First-principles data

## rhombohedral MgIn2TiS6 (R3)
PET-OMat-S (machine-learned potential) results
elastic constant C44: 20.05 GPa

## hexagonal AgAuSc2O4 (P-6m2)
PBEsol results
bulk modulus: 144 GPa